Simulation summary

| Formula | Case | Theory | Remark | Initial-state Bader charge of Hf (no core hole) [e] | Bader charge on Hf in the core-hole state, including the charge of the hole [e] | Range of initial-state Hf 4f7/2 core-level shifts among like atoms (max − min) [eV] |
|---|---|---|---|---|---|---|
| bare monoclinic HfO2(-111) | surface Hf atom (bonded to 6 O, and to F of the adsorbate; 0.9 Å below the adsorbate-free surface's top heavy atom; one of 2 alike) beside reacted hexafluorobutadiene (split into C4F5 (on Hf and O) and F (on Hf)), coverage 0.76 per nm² | r2SCAN on r2SCAN+rVV10 geometries | other products may be lower | 2.70 | 2.86 | 0.35 |